formula  case  functional  result
OH-terminated α-cristobalite SiO$_{2}$(101), 4.9 single SiOH/nm²  reaction O-Ni(EtCp)* + H2O → O-Ni(OH)* + EtCpH (co-reactant's ligand exchange; following O-H* + Ni(EtCp)2 → O-Ni(EtCp)* + EtCpH; the grafted Ni is bonded to one O and one OH of the surface), 1.63 nm² cell  r²SCAN+rVV10  zero-point energy correction to the activation energy from the adsorbed state -0.16 eV; ΔE$_{ZPE}$ of the TS with respect to the separated reactants -0.03 eV; zero-point correction to E$_{ads}$ before reaction 0.13 eV; zero-point correction to ΔE$_{rxn}$, from the separated reactants to the separated products 0.07 eV
(110) surface of germanium with one H atop every top-layer Ge atom  etch step Br2(g) → Br (on a further H) + Br (on the site's own Ge and its neighbour Ge), with the surface's Ge-Ge (the named bond) and Ge-Ge and Ge-H parted, which frees HBr (the first reaction of Br2 near the Ge-Ge back bond of (*Ge)(*GeH)GeBr2; once the site has reacted with 1 HBr), 1.36 nm² cell  r²SCAN+rVV10  zero-point correction to the activation barrier from the adsorbed state -0.01 eV; ZPVE correction to the saddle-point energy relative to isolated reactants 0.00 eV; ΔZPE of adsorption before reaction 0.01 eV; ZPE correction to the reaction energy (separated reactants → product) 0.02 eV